| crystal | system | method | remark | C_Q (e²qQ/h) of ¹¹⁵In [MHz] | quadrupole asymmetry parameter η |
|---|---|---|---|---|---|
| amorphous InGaZnO4 generated with a cooling rate of 3 K/ps | In atom (with a share of the trapped electrons; neighbours O at 2.16, 2.26 and 2.43 Å; nearest metal Zn at 2.92 Å; 3.52 Å from the defect) at interstitial H (charge -1; as a hydroxyl; nearest metals Ga at 2.4 Å, In at 2.7 Å, Ga at 2.7 Å, In at 2.9 Å and Ga at 3.2 Å) | HSE06 on r²SCAN geometries | such values missed their lab check, which had only other elements; a learned potential made the glass; it may ionize in a larger cell; metals trap two of the electrons, and in HSE06 such forms are almost never as stable as charge +1 | -303 | 0.53 |